DFT results

Compound; Case; Method; Remark; Result
flake-C13 adsorbed on Ru(10-15); flake-C13: three fused rings of six bare carbon atoms, around one that they share; optB88-vdW//rev-vdW-DF2; the same calculation in rev-vdW-DF2 missed its lab check; E_form using CH4 gas and H2 gas as references 18.73 eV
HCO on O-precovered Ir(111) (7.8 O/nm²); surface cell area 1.03 nm²; RPBE//rev-vdW-DF2; the same calculation in rev-vdW-DF2 missed its lab check on clean surfaces; "E_f [CH4(g)/H2O(g)/H2(g) reference] 2.71 eV; ΔE_ads relative to the clean surface (positive = weaker adsorption) 0.92 eV"
NH2 adsorbed on Si-terminated PtSi(011) (axes b < a < c); -; optB88-vdW//rev-vdW-DF2; the same calculation in rev-vdW-DF2 missed its lab check; E_form using NH3 gas and H2 gas as references -1.18 eV
HCOO adsorbed on the Mo (110) facet; -; r2SCAN+rVV10//rev-vdW-DF2; the same calculation in rev-vdW-DF2 missed its lab check; E_f [H2O(g)/CH4(g)/H2(g) reference] -0.11 eV
Cl on O's site in amorphous InGaZnO4; at an O site originally bonded to Ga at 1.86 Å, Zn at 1.97 Å, In at 2.21 Å, Fermi level at the conduction band minimum, against ½Cl2 and ½O2; HSE06 hybrid DFT; "a learned potential made the glass; not checked against measurements; one site in one model"; charged-state formation energy (q = +1) 2.23 eV
TiCl2 adsorbed on Si-terminated C54-TiSi2(111); -; optB88-vdW//rev-vdW-DF2; "the same calculation in rev-vdW-DF2 missed its lab check; some starts fell apart, so it may be short-lived"; formation energy relative to Ti(s), HCl(g) and H2(g) -3.69 eV
F interstitial in amorphous In-Ga-Zn-O (In:Ga:Zn = 2:1:2); site where it relaxes to a fluoride ion in the -1 charge state, F coordinated to Zn (1.97 Å) and In (2.32 Å), Fermi level at the CBM, relative to ½F2; HSE06 hybrid DFT; "a learned potential made the glass; not checked against measurements; one site in one model"; charged-state formation energy (q = -1) -2.92 eV
Co(CO) adsorbed on Si-terminated CoSi2(111) precovered with 8.1 O per nm²; 1.12 nm² cell; RPBE//rev-vdW-DF2; "the same calculation in rev-vdW-DF2 missed its lab check on clean surfaces; the surface itself rearranges; the layer rearranges into a lower form than its reference; an adsorbed state may be short-lived; the layer has a lower arrangement that the search missed; the search may have missed a lower arrangement of the layer; may include a further rebuilding of the surface"; "formation energy ΔE_f with respect to solid cobalt and gaseous CH4, H2O and H2 1.36 eV; ΔE_ads relative to the clean surface (positive = weaker adsorption) 0.71 eV"
SiFCH3* on Si-terminated IrSi(011) (setting with b < a < c); -; r2SCAN+rVV10//rev-vdW-DF2; the same calculation in rev-vdW-DF2 missed its lab check; formation energy w.r.t. CH4(g) + SiH4(g) + HF(g) + H2(g) -2.82 eV
Mo(N(CH3)2)2(NH3) adsorbed on Mo/N-terminated β-Mo2N(001); -; optB88-vdW//rev-vdW-DF2; the same calculation in rev-vdW-DF2 missed its lab check; formation energy ΔE_f with respect to solid molybdenum and gaseous CH4, NH3 and H2 0.69 eV
oxygen interstitial (O_i) in amorphous Ga-Zn oxide with Ga:Zn = 1:1; E_F = E_CBM, μ_O = ½E(O2), peroxide site, bond lengths at q = 0: O(1)–Ga 1.91 Å, O(1)–Zn 2.00 Å, O(2)–Ga 1.89 Å, O(2)–Zn 2.32 Å; HISS; "a learned potential made the glass; not checked against measurements, and a related check on crystals missed; one site in one model"; "charged-state formation energy (q = 0) 0.88 eV; charged-state formation energy (q = -2) -2.86 eV"
Rh(acac) adsorbed on Rh(211); acac: acetylacetonate; r2SCAN+rVV10//rev-vdW-DF2; "the same calculation in rev-vdW-DF2 missed its lab check; the slab's lower magnetic state isn't used"; formation energy ΔE_f with respect to solid rhodium and gaseous CH4, H2O and H2 4.30 eV
single water molecule incorporated molecularly or as two hydroxyl groups in amorphous indium gallium zinc oxide (In:Ga:Zn = 2:3:1); at a site beside a void where it rests at charge 0 as two hydroxyls, with O bonded to In at 2.09 Å, In at 2.21 Å, and O bonded to Zn at 1.94 Å, In at 2.14 Å, Fermi level at the conduction band minimum, against water vapour; HISS; "a learned potential made the glass; not checked against measurements, and a related check on crystals missed; without dispersion; one site in one model"; charged-state formation energy (q = 0) -0.95 eV
Ni(CH2CCH2) adsorbed on Si-terminated NiSi2(111); -; r2SCAN+rVV10//rev-vdW-DF2; the same calculation in rev-vdW-DF2 missed its lab check; formation energy relative to Ni(s), CH4(g) and H2(g) 3.02 eV
oxygen interstitial close to the SiO2/Si3N4 interface; 5.5 Å into the amorphous SiO2 from interface 1, bonded to 2 Si at charge 0, bonded to 2 Si at charge -2, Fermi level at the VBM of amorphous Si3N4, against O2 molecules; r2SCAN meta-GGA; "one site in one model; not checked against measurements"; ΔH_f (q = -1) 1.96 eV
Al(CH3)F* on Al/Rh-terminated RhAl(110); -; optB88-vdW//rev-vdW-DF2; the same calculation in rev-vdW-DF2 missed its lab check; formation energy ΔE_f with respect to solid aluminum and gaseous CH4, HF and H2 -2.69 eV